Ca2HfNb3Ir4 intermetallic in C222 / PBEsol / V/N 20 Å³/atom
CrZn12 intermetallic in Im-3, in the CrAl12 lattice / PBEsol / total magnetic moment per atom 0.2 μ_B/atom